At the HSE06 hybrid DFT level, a substitutional gadolinium impurity at the lanthanum site in amorphous lanthanum-silicon-oxygen (18.2 at.% La, 18.2 at.% Si and 63.6 at.% O) (mean over sites) (remark: this method missed its lab check; a learned potential made the glass; only 2 of 6 sites gave a value) shows a vertical charge transition level above the VBM, charge -1 to 0 of 3.99 eV and a vertical CTL (-1 → 0) depth from the CBM of 1.97 eV.